Simulation summary

| Formula | Symmetry | System | Method | Remark | Result |
|---|---|---|---|---|---|
| nickel tin fluoride (NiSnF₆) | R3̄, #148 | at 5 gigapascals | DFT-HSE06 | - | largest local spin magnetic moment μ_spin 1.805 Bohr magnetons |
| nickel pyroarsenate (Ni₂As₂O₇) | C2/m, #12 | at 15 gigapascals | PBEsol0 | - | largest local spin magnetic moment μ_spin 1.739 Bohr magnetons |
| Fr2MnI2Cl4 | I4/mmm | -1% biaxial strain in the (001) plane | r2SCAN+rVV10 | - | largest local spin magnetic moment μ_spin 3.489 Bohr magnetons; energy relative to the unstrained structure 0.901 meV atom⁻¹; mean in-plane stress σ∥ (positive = tensile) -0.451 GPa |
| BrCs₂F₅KMo | I4mm, #107 | - | DFT (LDA) | - | largest local spin magnetic moment μ_spin 2.514 Bohr magnetons |
| TlFeB2O6 | R-3 | - | LDA+U | not the ground state | largest local spin magnetic moment μ_spin 4.295 Bohr magnetons |
| BaCo2F6 | P-31m | +2.4% uniaxial strain along [11-20] | LDA+SOC | - | largest local spin magnetic moment μ_spin 2.639 Bohr magnetons; highest atom-resolved orbital moment mL in absolute value 0.541 Bohr magnetons |
| potassium lanthanum terbium sulfide (K₃LaTb₂S₆) | C2/m, #12 | - | SCAN+rVV10 | - | largest local spin magnetic moment μ_spin 5.855 Bohr magnetons |
| NiPtF6 | R-3 | - | PBEsol+U | - | largest local spin magnetic moment μ_spin 1.794 Bohr magnetons |
| GeNiO₆Y₂ | R3̄, #148 | - | DFT-r2SCAN | - | largest local spin magnetic moment μ_spin 1.671 Bohr magnetons |
| Sr2Au2NiO2Se2 | I4/mmm | - | DFT-HSE06 | doubtful | largest local spin magnetic moment μ_spin 0.005 Bohr magnetons |
| lithium uranium oxide (Li₃UO₄) | I4/mmm, #139 | - | LDA+U | - | largest local spin magnetic moment μ_spin 1.077 Bohr magnetons |
| rubidium osmium fluoride (RbOsF₆) | R3̄m, #166 | - | optB86b-vdW | - | largest local spin magnetic moment μ_spin 2.173 Bohr magnetons |